First-principles data

formula & system & method & binding energy of the complex for (Si$_{Hf}$–Sr$_{Hf}$)$^{-2}$ formed from Si$_{Hf}^{0}$ + Sr$_{Hf}^{-2}$ (energy cost of separating the pair) [eV] \\
\hline
monoclinic HfO$_2$ & defect pair of silicon replacing hafnium and strontium replacing hafnium & HSE & 0.98 \\